Simulation summary

TaCrRh6 [P4/mmm] was studied in r2SCAN, where its G-modulus equals 150 GPa, its Young's modulus equals 378 GPa, its Poisson's ratio σ equals 0.26, its mass per unit volume equals 12.6 g/cm3, its bulk modulus B equals 258 GPa and its universal anisotropy factor AU equals 0.39.
ErTc2 [P63/mmc] was studied in r2SCAN, where its N(EF) equals 1.12 per eV per atom.
BaPtSn2 [Cmcm] was studied in r2SCAN, where its elastic stiffness constant C11 equals 112 GPa, its elastic stiffness constant C12 equals 38.3 GPa, its elastic stiffness constant C13 equals 64.9 GPa, its elastic stiffness constant C22 equals 70.1 GPa, its elastic stiffness constant C23 equals 34.5 GPa and its elastic stiffness constant C33 equals 94.9 GPa.
Cs5Au3F [I4/mcm] was studied in r2SCAN, where its worst-axis ρ0λ equals 77.3 ×10⁻¹⁶ Ω m².
Cs2OsCl4F2 [I4/mmm] was studied in r²SCAN+rVV10, where its Cs 5p orbital occupancy per atom equals 6.0, its occupied Cs 5p band center relative to the valence band maximum equals -7.67 eV, its Os 5d orbital occupancy per atom equals 5.8, its occupied Os 5d band center relative to the valence band maximum equals -3.66 eV, its Cl 3p orbital occupancy per atom equals 5.5 and its occupied Cl 3p band center relative to the valence band maximum equals -3.31 eV.
TiFeNi2 [P4/mmm] was studied in r2SCAN, where its G-modulus equals 96.5 GPa, its Young's modulus equals 247 GPa, its Poisson's ratio σ equals 0.28, its mass per unit volume equals 7.80 g/cm3, its bulk modulus B equals 186 GPa and its universal anisotropy factor AU equals 1.1.
Within r2SCAN, Rb4CeO4 [P-1] is found to have an electron effective mass m* of 4.10 m0.
Within r2SCAN, Rh2IrCu [P4/mmm] is found to have a mean Bader basin volume V_Bader of Rh of 14.0 Å3, a mean Bader basin volume V_Bader of Ir of 14.5 Å3 and a mean Bader basin volume V_Bader of Cu of 10.9 Å3.
Within r2SCAN, Pa2Pt4BeSi3 [P-4m2] is found to have a perceptual lightness L* of 79, a CIELAB a* of -1, a CIELAB b* of 13 and a CIELAB chroma of 13.
RbYHgTe3 [Cmcm] was studied in r²SCAN+rVV10, where its occupied Te 5s band center relative to the valence band maximum equals -10.73 eV, its Te 5p orbital occupancy per atom equals 4.8 and its occupied Te 5p band center relative to the valence band maximum equals -1.96 eV.
RaCe2EuO6 [Pmc21] was studied in r2SCAN, where its N(EF) equals 1.09 per eV per atom.
Within r2SCAN, calcium thiosilicate (Ca2SiS4) [Ama2] is found to have a mean Bader charge on calcium atoms of 1.55 e, a mean Bader charge on silicon atoms of 2.70 e and a mean Bader charge on sulfur atoms of -1.45 e.